When an N atom (bonded to 4 Ga at 1.94 to 1.97 Å; 5.9 Å into the GaN from the interface at the N face (000-1) of GaN) in a stack of Si₃N₄/GaN (polar faces) is calculated with DFT-HSE06 (remark: one small model of the interface), the IAO-derived net atomic charge q(N) in the ground state is -0.85 e.